First-principles data

formula & space group & case & theory & remark & result \\
\hline
Al5Mo & P6_322, #182 & Ti replacing Mo, substituted fraction x = 1/6 & LDA & - & density of states within about 0.4 eV of the Fermi level 0.280 states/eV per atom \\
1T-Se2V & - & Br replacing Se, substituted fraction x = 1/18 & rVV10 & - & density of states within about 0.4 eV of the Fermi level 0.691 states/eV per atom; spin polarisation near the Fermi level 13.09 %; net spin moment of the cell 3.246 μB; largest spin moment on one atom 0.745 μB \\
NbVSb4 & Cm & (010) surface, 3.6 Å film & HISS & doubtful & work function 4.9 eV \\
V15Co & Cmmm & - & HISS & - & density of states within about 0.4 eV of the Fermi level 1.032 states/eV per atom \\
Ge3Ni8Si & Imm2, #44 & neutral Ni vacancy (site 2 of 5), 36-atom supercell, elemental reference states & optB86b-vdW & doubtful: it includes the strain energy of another functional's geometry & defect formation energy 0.2 eV \\
(111)-oriented NSc6Sn2 surface & Fm-3m, #225 & 10.3 Å thick & r2SCAN+D3(BJ)-ATM & - & surface energy 1.3 J/m² \\
Hf3Te2 & I4/mmm, #139 & B replacing Te, doped with 25% boron & optPBE-vdW & - & density of states within about 0.4 eV of the Fermi level 0.584 states/eV per atom \\
(10-10)-oriented MAX-phase CGaTi2 surface & - & 5.3 Å thick & PBEsol & - & density of states within about 0.2 eV of the Fermi level 0.924 states/eV per atom \\
In2AlAs2Sb & I-4m2 & Si substituting for As, 1 in 10 & r2SCAN & - & lattice constant a 4.280 Å; lattice constant c 18.61 Å; mean distance from the doped site to its 4 nearest neighbours 2.507 Å; change in volume per atom -0.090 % \\
(11-20)-oriented As2AuCs5 surface & R-3m, #166 & 6.1 Å thick & HSE12 & - & calculated smallest direct gap 0.426 eV \\
Cu2Pd & I4/mmm, #139 & neutral H in an interstitial position, palladium-rich, 27 atoms/cell & HSE06 & doubtful: it includes the strain energy of another functional's geometry & defect formation energy 0.2 eV \\
ScTiMn4 & F-43m & neutral Ti-on-Sc antisite, 24-atom cell, from the pure elements & r2SCAN & doubtful & defect formation energy -0.6 eV \\
Au3Ge4La2Mn & P-4m2, #115 & neutral Au-on-Ge antisite (site 2 of 3), 30-atom supercell, elemental reference states & SevenNet-l3i5 (machine-learned potential) & - & defect formation energy 0.0 eV \\
Rh5In6 & Immm & - & r2SCAN+SOC & - & density of states within about 0.4 eV of the Fermi level 0.398 states/eV per atom \\
Cu5Sn & F-43m & neutral Cu vacancy (16-fold site), 24-atom cell & r2SCAN & - & mean outward shift of the defect site's first shell of neighbours 0.004 Å; largest shift of a host atom 0.061 Å \\
GeSi3Sn2 & P3m1, #156 & As replacing Sn (site 1 of 4), substituted fraction x = 1/12 & PBEsol & - & density of states within about 0.4 eV of the Fermi level 0.202 states/eV per atom \\
O4Sn3Zn & Amm2, #38 & freestanding sheet, 1 ML & HSE06+D3 & - & mean distance to the nearest neighbour 2.085 Å; height between the outermost atoms 2.371 Å; lattice constant a 3.969 Å; lattice constant b 7.320 Å \\
FeMn3 & - & (0001)-oriented film, approximately 12 Å in thickness, {0001}-oriented in the parent hexagonal frame, cobalt in place of the outermost iron & PBEsol & - & mean distance to the nearest neighbour 2.325 Å; height between the outermost atoms 9.718 Å; distance from a replaced site to the nearest atom of the rest of the film 2.358 Å \\
Nb5Ta4 & I4/mmm, #139 & - & MACE-MPA-0 (machine-learned potential) & without LO-TO splitting & top optical phonon 180 cm⁻¹ \\
AsNb6P7Ta2 & Pm, #6 & neutral P vacancy (site 1 of 7), 32-atom supercell, elemental reference states & r2SCAN & - & defect formation energy 4.3 eV \\
chalcopyrite CuGaS2 & - & - & WC & doubtful: it includes the strain energy of another functional's geometry & energy of formation -0.6 eV per atom \\
Pd5Au & Cmmm & - & r2SCAN & - & density of states within about 0.2 eV of the Fermi level 1.659 states/eV per atom \\
InLaSr & P6_3/mmc, #194 & neutral La-on-In antisite, 36-atom supercell, elemental reference states & HSE06 & doubtful: it includes the strain energy of another functional's geometry & defect formation energy 3.2 eV \\
(110)-oriented Al3Fe4Ta surface & P4/mmm, #123 & 4.1 Å thick & HSE06 & - & density of states within about 0.2 eV of the Fermi level 0.299 states/eV per atom; largest spin moment on one atom 3.040 μB \\